When a surface Pt atom (bonded to O and 9 Pt, and to C of the adsorbate; 0.8 Å below the adsorbate-free surface's top heavy atom) beside the adsorbed product of the step RuCp2 → Ru(C5H5)* + C5H5* on Pt(111) surface with a 1/4 ML (2×2) oxygen overlayer in fcc hollow sites (0.94 nm⁻² coverage) is calculated with r²SCAN on r²SCAN+rVV10 geometries (remark: the program warned about the relaxation's electronic state; the product may have lower forms), the Bader charge of Pt (ground state) is 0.29 e and the Bader charge of Pt (with the core hole, counting its charge) is 0.30 e.